At the HSEsol level, TiAl [P21/m] (remark: doubtful) shows a Fermi-surface average of vF of 2.829 10⁵ m/s.
According to PET-OMAD-S (machine-learned potential), BeCu4S4Te [R3m] has a formation energy per atom of -0.32 eV per atom.
At the LDA level, LiCd2AlSe4 [I-4] (at 2 GPa) shows a volume of 23.6 Å3/atom.
According to HSE, rhombohedral AgCu3SnMg [R3m] has a lowest optical phonon frequency at Γ (imaginary shown as negative) of 29.80 1/cm.
At the DD-r2SCANH level, cubic PtRb2F6 [Fm-3m] shows a computed minimum direct band gap of 8.556 eV.
At the BEEF-vdW level, monoclinic Ga2CdBa2O6 [C2/m] shows a formation energy per atom of -2.01 eV per atom.
At the r²SCAN level, ZrMoC2 [P63/mmc] shows a formation energy per atom of -0.65 eV per atom.
At the r²SCAN level, monoclinic CuYSe2 [C2/m] shows a volume of 23.2 Å3/atom.
At the PET-OMat-S (machine-learned potential) level, hexagonal AlZnMg2 [P63/mmc] shows a volume of 19.3 Å3/atom.
At the GGA-PBEsol level, tetragonal GaPt2Sc3 [P4/mmm] shows a bulk resistivity × MFP, basal plane of 10.87 10⁻¹⁶ Ω m², a ρ0 × λ (∥ c) of 23.20 10⁻¹⁶ Ω m², a Hill-averaged Poisson ratio of 0.328, a longitudinal sound velocity vl (polycrystalline) of 4.458 km s⁻¹, a vt (polycrystal) of 2.256 km s⁻¹ and a Debye temperature derived from elastic moduli of 289.7 K.
At the MACE-MPA-0 (machine-learned potential) level, monoclinic VHfCa2Sb4 [P2/m] (at the lattice parameters of Ca2HfZrSb4) (remark: without LO-TO splitting) shows a maximum zone-center phonon frequency (no LO-TO splitting) of 175 1/cm.
At the DD-r2SCANH level, InAl3As4 [P-43m] shows a computed minimum direct band gap of 2.312 eV.
At the GGA-PBEsol level, tetragonal RuW2Ta2 [I4/mmm] shows a volume of 16.0 Å3/atom.
At the GGA-PBEsol level, KSnSb [R3m] (remark: without LO-TO splitting) shows a maximum zone-center phonon frequency (no LO-TO splitting) of 175 1/cm.
At the MACE-MPA-0 (machine-learned potential) level, HfRuIr6 [P4/mmm] shows a lowest optical phonon frequency at Γ (imaginary shown as negative) of 97.93 1/cm.
At the r²SCAN level, monoclinic InFrS2 [C2/c] shows a volume of 36.4 Å3/atom.